Computed values

Q: What does r²SCAN+rVV10 give for a (001)-oriented Ba1 Ho2 Te4 surface (Pnma)?
A: The surface energy is 0.7 J m⁻².

Task: estimate the DFT (r2SCAN) result for a (110)-oriented L1₂-ordered Pt3Ag surface.
Answer: surface energy 1.6 J m⁻²

Q: What does DFT (r2SCAN) give for a (100)-oriented B1 lead selenide surface?
A: The surface energy is 0.2 J m⁻².

Q: What does DFT (r2SCAN) give for a (10-11)-oriented Ag1 Ba1 P1 surface (P63/mmc)?
A: The surface energy is 0.7 J m⁻².

Q: What does DFT (r2SCAN) give for the (001) surface of Mn11Pd21 (P4/mmm)?
A: The surface energy is 1.7 J m⁻².

Task: estimate the DFT (r2SCAN) result for a (10-1)-oriented Ga16 S1 Se31 Te8 surface (Cm).
Answer: surface energy 0.2 J m⁻²

Task: estimate the DFT (r2SCAN) result for a (101)-oriented B1 N2 Zr4 surface (C2/m).
Answer: surface energy 1.8 J m⁻²

Task: estimate the DFT (r2SCAN) result for the (001) surface of Mn14FeGa (Cmmm).
Answer: surface energy 1.6 J m⁻²